Calculated properties

Calculations on electron carriers in dilithium peroxide (Li2O2) (Immm, No. 71) with HSE06+SOC yield a Seebeck coefficient (1e+18 cm⁻³ doping, 300 K) of -583 uV/K, a Seebeck coefficient (1e+19 cm⁻³ doping, 300 K) of -386 uV/K, a Seebeck coefficient (1e+20 cm⁻³ doping, 300 K) of -200 uV/K and a Seebeck coefficient (1e+21 cm⁻³ doping, 300 K) of -72 uV/K.

With HSE06+SOC, we obtain for holes in K2CdCr2O8·2H2O (P-1) a Seebeck coefficient (1e+18 cm⁻³ doping, 300 K) of 630 uV/K, a Seebeck coefficient (1e+19 cm⁻³ doping, 300 K) of 432 uV/K, a Seebeck coefficient (1e+20 cm⁻³ doping, 300 K) of 240 uV/K and a Seebeck coefficient (1e+21 cm⁻³ doping, 300 K) of 82 uV/K.

Calculations on tetraindium tritelluride (In4Te3) (Pnnm, No. 58) with HSE06+SOC yield an undoped electrical conductivity over relaxation time along the c axis at 300 K of 0.00018 ×10¹⁸ per Ω m s, an undoped electrical conductivity over relaxation time along the c axis at 600 K of 0.031 ×10¹⁸ per Ω m s and an undoped electrical conductivity over relaxation time along the c axis at 900 K of 0.25 ×10¹⁸ per Ω m s.

Calculations on CaV4O9 (P4/n, No. 85) with r²SCAN+U yield an rms atomic displacement of calcium per Cartesian direction at 298 K of 0.083 Å, an rms atomic displacement of vanadium per Cartesian direction at 298 K of 0.071 Å and an rms atomic displacement of oxygen per Cartesian direction at 298 K of 0.093 Å.

With r²SCAN and r²SCAN+rVV10, we obtain for PtSeS (P21/m) a high-frequency dielectric constant of 17.5, an ionic dielectric constant ε_ion of 1.38, an index of refraction of 4.19, a birefringence of 0.994, a reflectance in the transparent region below the gap of 0.377 and an electronic polarizability of 12.2 Å³ per formula unit.

Calculations on holes in MgBe2Se3 (Cc) with HSE06+SOC yield a Seebeck coefficient (1e+18 cm⁻³ doping, 600 K) of 620 uV/K, a Seebeck coefficient (1e+19 cm⁻³ doping, 600 K) of 423 uV/K, a Seebeck coefficient (1e+20 cm⁻³ doping, 600 K) of 238 uV/K and a Seebeck coefficient (1e+21 cm⁻³ doping, 600 K) of 94 uV/K.

Calculations on FeAl2 (Fddd, No. 70) (at 600 K) with r²SCAN yield a lattice contribution to the thermal conductivity along a within one grain of size 100 nm of 6.3 W/m-K, a κL ∥ b (within one 100 nm grain) of 6.0 W/m-K and a single-grain lattice thermal conductivity κl (c axis, 100 nm grain) of 6.7 W/m-K.

Calculations on La3YSc4O12 (Pm) with r²SCAN yield a root mean square displacement (RMSD) of Sc along the crystallographic a axis at 298 K of 0.062 Å, a square root of the b-axis mean-square displacement of Sc at 298 K of 0.062 Å, a square root of the c-axis mean-square displacement (MSD) of Sc at 298 K of 0.062 Å, a root mean square displacement (RMSD) of O along the crystallographic a axis at 298 K of 0.082 Å, a square root of the b-axis mean-square displacement of O at 298 K of 0.087 Å and a square root of the c-axis mean-square displacement (MSD) of O at 298 K of 0.083 Å.